| formula | space group | system | theory | remark | result |
|---|---|---|---|---|---|
| SnSiO4 | Pmn2_1 | - | RPBE | doubtful: it includes the strain energy of another functional's geometry | formation energy -1.74 eV per atom |
| Sc3Al2InN6 | Cm | - | HSE | doubtful: it includes the strain energy of another functional's geometry | energy of mixing from ScInN2 and ScAlN2 in the Cm structure 64.68 meV/atom |
| D019 Fe3Ge | P63/mmc | (0001) surface, 4.2 Å film | GGA-PBEsol | - | surface energy 1.88 J/m² |
| Fe3NiB2 | Fmm2 | - | GGA-PBE | - | density of states within about 0.4 eV of the Fermi level 0.741 states/eV per atom; spin polarisation near the Fermi level -19.17 %; largest spin moment on one atom 2.030 μB |
| Li2Ga | Cmcm | neutral Ga on the Li site (Ga_Li) (8-fold site), 36-atom simulation cell, Ga-rich chemical potentials | PET-OMat-S (machine-learned potential) | - | formation energy -0.33 eV |
| phenacite-type Ge3N4 | - | neutral interstitial O (O_i), 28-site supercell | r²SCAN | - | calculated widest gap near the Fermi level 2.300 eV; calculated gap between filled and empty levels 2.300 eV |
| Zr2CN | R-3m | C-site B (B_C), with 14.3% boron | optB88-vdW | - | density of states within about 0.4 eV of the Fermi level 0.257 states/eV per atom |
| TaWSe4 | C2/m | two-dimensional (2D) nanosheet, 2-layer stack | WC | - | work function 5.50 eV |